Computed values

titanium mononitride in Fm-3m, vacancy-mediated migration of Au, replacing nitrogen, with a nitrogen-site vacancy as its partner
functional: RPBE on r2SCAN geometries
remark: the same calculation in r2SCAN missed its lab check
activation energy of diffusion at a fixed vacancy concentration: 3.05 eV

bixbyite indium(III) oxide in Ia-3, N atom occupying an O lattice site neighboring a F atom occupying an O lattice site, lowest-energy configuration for each charge state
functional: r2SCAN meta-GGA
remark: not checked against measurements
lowest principal value of the force dipole tensor at defect charge q = 0 (positive when it dilates the crystal): 3.2 eV
middle principal value of the elastic dipole tensor P_ij at q = 0 (positive = expands the crystal): 4.3 eV
largest eigenvalue of the defect force-dipole tensor at charge 0 (positive when the defect expands the lattice): 5.2 eV